Calculated properties

Task: estimate the HSE06 result for PICl$_6$ in No. 113.
Answer: theoretical band gap 3.26 eV

Task: estimate the r²SCAN with independent particles and HSE06's gap, where absorption reaches 1 per μm result for sodium lithium antimonide (Na$_2$LiSb) in No. 194 (gap: HSE06, wavelength: 760, thickness: 500).
Answer: photon energy at which the absorption coefficient reaches 1 μm⁻¹ 1.43 eV

Q: What does r2SCAN give for Fe8Al3B6 in Cmmm?
A: The atomic volume is 9.5 A^3/atom.

Task: estimate the at 0 K, the Pockels tensor result for cesium calcium arsenide (CsCaAs) in No. 129.
Answer: largest component of the clamped Pockels tensor 0.00 pm/V, maximum clamped electro-optic figure of merit n³r/ε (ε along the field) 0.00 pm/V and largest product of refractive index cubed and clamped Pockels coefficient 0.00 pm/V